Simulation summary

[ωB97M-V//r2SCAN+rVV10 with a CCSD(T) cluster correction] hydroxylated α-cristobalite SiO2(101) surface with a single-silanol density of 4.9 OH/nm², etch step (*O)3Si(OH) + HF(g) + H2O(g) → (*O)2SiF(OH) + *OH + H2O(g) (HF breaking the Si-O back bond, with H2O as the proton's relay), A = 1.63 nm² per surface cell (remark: not checked against measurements): total co-adsorption energy of the two molecules in the initial state, negative for binding = -1.14 eV, overall reaction energy, separated reactants to separated products = 0.04 eV, ΔE_rxn (separated reactants → adsorbed products, before desorption) = -0.41 eV